First-principles data

Task: estimate the DFT-HSE06 result for the Mg-C pair (Mg_{Al}–C_{O}) in α-Al2O3 (R-3c) (charge -1, spin 1, about C1 symmetry, nucleus: Al with 5 O at 1.87 to 2.01 Å and 1 C at 1.90 Å, 1.9 Å from the atom with the most spin) (remark: the isotropic part lacks core polarization).
Answer: isotropic ²⁷Al hyperfine coupling a -26.5 MHz and axial ²⁷Al hyperfine coupling b (A∥ = a + 2b) 1.39 MHz

Q: What does DD-PBE0 on HSE06 geometries give for the Y-Mg pair (Y_{Al}–Mg_{Al}) in 2H-AlN (charge +1, spin 1, about C1 symmetry, nucleus: Al with 4 N at 1.86 to 1.90 Å, 3.31 Å from the atom with the most spin) (remark: the isotropic part lacks core polarization)?
A: The isotropic ²⁷Al hyperfine coupling a is -14.6 MHz and the axial ²⁷Al hyperfine coupling b (A∥ = a + 2b) is 0.49 MHz.